Computed values

Formula & System & Theory & Remark & Result \\
\hline
bcc Mo(211) with one surface Mo vacancy per cell & 146 Å² surface cell & PBEsol + Boltzmann transport & the same calculation in r2SCAN missed its lab check & fraction of drift momentum lost in surface scattering, 1 - p (0 if specular) 0.668; dρ/d(1/t) per surface in the thick-film limit, averaged over transport directions 7.44 μΩ cm nm; dρ/d(1/t) per surface in the thick-film limit, J ∥ [1-1-1] 6.45 μΩ cm nm; dρ/d(1/t) per surface in the thick-film limit, J ∥ [01-1] 8.43 μΩ cm nm; diffuse scattering cross-section per defect, σ$_{diff}$ 35.1 Å²; ρt (defective) − ρt (clean), scaled to an areal defect density of 1 nm⁻² 3.91 μΩ cm nm \\
Cl-adsorbed fcc Ir(111), 1 Cl atom per simulation cell & 102 Å² surface cell & r2SCAN + Boltzmann transport & this method missed its lab check & fraction of drift momentum lost in surface scattering, 1 - p (0 if specular) 0.676; resistivity increase due to surface scattering times film thickness, per surface, for thick films 3.96 μΩ cm nm; diffuse scattering cross-section per defect, σ$_{diff}$ 17.4 Å²; ρt (defective) − ρt (clean), scaled to an areal defect density of 1 nm⁻² 1.02 μΩ cm nm \\
hcp Ru(11-20) roughened by a half-monolayer strip of its own atoms between two straight steps & steps about 14.1 Å apart, 120 Å² surface cell & LAK + Boltzmann transport & the same calculation in r2SCAN missed its lab check & fraction of drift momentum lost in surface scattering, 1 - p (0 if specular) 0.802; dρ/d(1/t) per surface in the thick-film limit, averaged over transport directions 6.16 μΩ cm nm; surface-scattering resistivity × thickness per surface of a thick film, for transport along the steps in the [0001] direction 3.04 μΩ cm nm; per-surface coefficient of the 1/thickness term in thick-film resistivity along [1-100], across the steps 9.27 μΩ cm nm \\